First-principles data

At the SevenNet-0 (machine-learned potential) level, VWN2 [#164] shows an elastic modulus C44 of 119.0 GPa, a Poisson's ratio (Hill) of 0.337, a longitudinal wave velocity of the polycrystalline aggregate of 6.957 km s⁻¹, a vt (polycrystal) of 3.447 km s⁻¹ and a θD from elastic constants of 543.8 K. At the PET-OMAD-S (machine-learned potential) level, Zr2HfCN2 [#156] shows an elastic modulus C44 of 176.3 GPa, a Poisson's ratio (Hill) of 0.238, a longitudinal wave velocity of the polycrystalline aggregate of 6.811 km s⁻¹, a vt (polycrystal) of 3.992 km s⁻¹ and a θD from elastic constants of 576.3 K.